Simulation summary

Q: What does PET-MAD-S 1.6+D3(BJ) (machine-learned potential) give for ordered RbNaLiSb$_{0.5}$P$_{0.5}$ (Pm)?
A: The formation energy is -0.53 eV atom⁻¹.

Q: What does DFT-HSE06 give for Hf3Zr3GeSi2 (P-62m) (+1% biaxial strain in the (11-20) plane)?
A: The calculated band-gap energy is 0.00 eV.